DFT results

monoclinic ZnCuSrF6 (space group C2, no. 5); r2SCAN+U; m(Cu): 0.82 μ_B
cubic InRbCs2F6 (space group Fm-3m, no. 225); r2SCAN; number of 5p electrons per cesium atom in filled states: 5.9; mean energy of the filled cesium 5p states measured from the valence band edge: -4.81 eV; number of 4p electrons per rubidium atom in filled states: 6.0; mean energy of the filled rubidium 4p states measured from the valence band edge: -6.59 eV; number of 5s electrons per indium atom in filled states: 0.4; mean energy of the filled indium 5s states measured from the valence band edge: -3.34 eV
monoclinic MnCoLi4O6 (space group C2, no. 5); r2SCAN+U; effective mass of holes in a direction inclined at 10° to [101]: 2.7 m₀; m_h* along b: 5.2 m₀; effective mass of holes in a direction inclined at 9° to [10−1]: 10 m₀
AlPO4 (space group C2); r2SCAN; elastic stiffness constant C44: 10.2 GPa; elastic stiffness constant C55: 35.7 GPa; elastic stiffness constant C66: 24.4 GPa; elastic stiffness constant C15: -10.5 GPa; elastic stiffness constant C25: 5.8 GPa; elastic stiffness constant C35: -4.8 GPa